ωB97M-V/C-PCM//B3LYP-D4 run on HF2⁻-induced Si–Si cleavage of Si(SiH3)F2-SiH3 in water (cluster model for Si), 3 extra explicit H2O, [etchant] = 1 M, associative pathway (remark: this method missed its lab check; in ωB97M-V/SMD it lies below a neighboring minimum, so is no barrier from that side; the vibrations don't confirm a saddle) finished: Gibbs energy of the first transition state relative to the separated reactants (Si-F forms, 25 °C) = 17.5 kJ/mol
r²SCAN+rVV10 run on ethanethiol molecule adsorbed on the clean (100) surface of TiN, molecularly adsorbed at 0.86 per nm² finished: shortest bond from adsorbate S to surface Ti = 2.68 Å
LAK on r²SCAN geometries run on InGaZnO4 in the amorphous phase, O atom (of those within 4 Å) whose 1s level changes most at an O vacancy (charge 0) (remark: such values missed their lab check; a learned potential made the glass; some sites may ionize in a larger cell; some sites include a lasting rearrangement of the glass) finished: size of the quadrupole coupling C_Q of ¹⁷O (mean over the 6 sites where it's bonded to 2 In and 1 Ga) = 3.91 MHz, size of the quadrupole coupling C_Q of ¹⁷O (mean over the 8 sites where it's bonded to 2 In, 1 Ga and 1 Zn) = 2.93 MHz, size of the quadrupole coupling C_Q of ¹⁷O (mean over the 3 sites where it's bonded to 2 In and 2 Zn) = 2.51 MHz, size of the quadrupole coupling C_Q of ¹⁷O (mean over the 3 sites where it's bonded to 3 In and 1 Ga) = 2.50 MHz, size of the quadrupole coupling C_Q of ¹⁷O (mean over the 4 sites where it's bonded to 1 In and 2 Ga) = 4.80 MHz, size of the quadrupole coupling C_Q of ¹⁷O (mean over the 7 sites where it's bonded to 1 In, 1 Ga and 1 Zn) = 4.43 MHz
transition-state theory with Eckart tunneling on CCSD(T)//ωB97X-D3(BJ) run on gas-phase oxidative addition RhCp + H2O → RhHCp(OH) (remark: the same calculation in ωB97M-V missed its lab check on rates; needs a change of spin, so may be far slower; may be far slower at low pressure; its basis overbinds saddles with such heavy atoms, so the barrier is probably too low) finished: log10 of the rate constant in cm³ molecule⁻¹ s⁻¹ (100 °C, singlet path, high-pressure limit) = -14.4, log10 of the rate constant in cm³ molecule⁻¹ s⁻¹ (200 °C, singlet path, high-pressure limit) = -14.1, log10 of the rate constant in cm³ molecule⁻¹ s⁻¹ (300 °C, singlet path, high-pressure limit) = -13.9, log10 of the rate constant in cm³ molecule⁻¹ s⁻¹ (400 °C, singlet path, high-pressure limit) = -13.7
rev-vdW-DF2 run on Ni(CH2CHCH2)(CH2CCH2)(ads) on NiSi2(111) with Si termination finished: shortest bond from adsorbate Ni to surface Si = 2.36 Å, shortest bond from adsorbate Ni to surface Ni = 2.53 Å, shortest bond from adsorbate C to surface Si = 1.92 Å, longest Ni-C bond length within the adsorbate = 2.29 Å, longest C-C bond length within the adsorbate = 1.50 Å
harmonic transition-state theory on RPBE//rev-vdW-DF2 run on dissociation of adsorbed SiH2Br2 into SiH2Br* and Br* on Si-terminated t-WSi2(112) (tetragonal) finished: log10 of the backward rate constant in s⁻¹ (300 °C, per site at unit coverages) = -1.8, log10 of the reaction probability per collision from the gas (300 °C) = -8.3
PBEsol on HSE06 geometries run on HfZrO4 [Pc], Ge on Hf's site, polar orthorhombic phase, Hf and Zr in alternate (001) planes, charge +1, spin 1/2, about C1 symmetry, nucleus: Zr with 7 O at 2.01 to 2.39 Å, 2.39 Å from the atom with the most spin finished: quadrupole coupling eQVzz/h of ⁹¹Zr = -48.0 MHz, net spin on the atom (in its Voronoi cell) = -0.004 electrons
HSE06 on r²SCAN geometries run on amorphous indium gallium zinc oxide with an atomic ratio of In:Ga:Zn = 2:1:1, O atom (bonded to 1 In, 1 Ga and 1 Zn; to 1 In, 2 Ga and 1 Zn without the defect; 1.59 Å from the defect) at interstitial H (charge +1; as a hydroxyl; nearest metals Ga at 2.5 Å, Zn at 2.6 Å, In at 2.7 Å, Zn at 2.8 Å and In at 3.0 Å) (remark: such values missed their lab check; a learned potential made the glass; includes a lasting rearrangement of the glass) finished: quadrupole coupling C_Q of ¹⁷O = -3.25 MHz